Calculated properties

| Crystal | Space group | System | Functional | Remark | Result |
|---|---|---|---|---|---|
| CaN | C2/m | at 300 K | r2SCAN | - | heat-capacity-weighted anharmonic phonon linewidth as a percentage of frequency 1.7 |
| 8H-carborundum | P6$_3$mc, no. 186 | silicon self-interstitial (Si$_{i}$), in the growth regime where the defect forms most readily | r2SCAN with HSE06 band edges | - | formation energy at the VBM for charge state +4 2.27 eV; formation energy at the VBM for charge state +2 4.83 eV; formation energy at the VBM for charge state 0 9.68 eV |
| Ga$_4$Ir$_4$Ca$_3$ | I-43m, no. 217 | - | r2SCAN | - | electric field gradient V$_{zz}$ at Ir -16.7 ×10²¹ V/m²; EFG asymmetry parameter η at the Ir site 0.00 |
| IrRhP$_6$ | C2/m, no. 12 | - | r2SCAN | - | electric field gradient V$_{zz}$ at Ir -4.06 ×10²¹ V/m²; EFG asymmetry parameter η at the Ir site 0.23; magnitude of the Ir quadrupole coupling constant 80.0 MHz; highest pure quadrupole resonance frequency of iridium 40.4 MHz |
| ZnIrNiY$_2$ | Imm2, no. 44 | 193Ir Mössbauer parameters | r2SCAN | - | quadrupole splitting ΔE$_Q$ of Ir -4.89 mm/s; electric field gradient V$_{zz}$ at Ir -28.1 ×10²¹ V/m²; EFG asymmetry parameter η at the Ir site 0.90 |
| titanium(II) fluoride | Pc, no. 7 | - | r2SCAN+U+rVV10 | - | Ti 3d electron count per atom (filled states) 2.5; occupied Ti 3d band center relative to the valence band maximum -2.09 eV; F 2p electron count per atom (filled states) 5.6; occupied F 2p band center relative to the valence band maximum -7.03 eV |
| tantalum(V) oxide | Cm, no. 8 | oxygen self-interstitial (O$_{i}$), in the growth regime where the defect forms most readily | r2SCAN with HSE06 band edges | further charges may be stable | formation energy (E$_F$ = E$_g$/2) 0.37 eV |
| AuAgCl$_6$ | C2/m, no. 12 | - | r2SCAN+rVV10 | - | EFG asymmetry parameter η at the Ag site 0.17; electric field gradient V$_{zz}$ at Au 2.23 ×10²¹ V/m²; EFG asymmetry parameter η at the Au site 0.55; magnitude of the Au quadrupole coupling constant 29.6 MHz; highest pure quadrupole resonance frequency of gold 15.5 MHz |
| Fe$_2$NbHf$_3$ | P4/mmm, no. 123 | - | r2SCAN | - | total magnon bandwidth W$_{mag}$ 370 meV; maximum spin-wave velocity 49 km/s |
| γ-LiAlO2-structured LiAlO$_2$(100) covered by Pt(111) | - | - | r2SCAN+rVV10 | this method failed a lab check: a work of adhesion's change between two substrates | work of separation W$_{sep}$ 1.07 J/m^2; W$_{adh}$ (upper limit 2 × metal surface energy) 1.07 J/m^2 |
| SrHfF6 | P21/c | electrons | r2SCAN + SOC | - | maximum S²σ/τ at 600 K 3.2 ×10¹⁰ W/(m K² s); maximum S²σ/τ at 900 K 4.6 ×10¹⁰ W/(m K² s) |
| Cs2UO2Cl4 | C2/m | holes | HSE06 + SOC | The holes are so heavy that they may hop rather than move in bands, which the calculation assumes | thermoelectric power at 900 K and a carrier density of 1e+18 cm⁻³ 831 μV/K; thermoelectric power at 900 K and a carrier density of 1e+19 cm⁻³ 632 μV/K; thermoelectric power at 900 K and a carrier density of 1e+20 cm⁻³ 434 μV/K; thermoelectric power at 900 K and a carrier density of 1e+21 cm⁻³ 236 μV/K |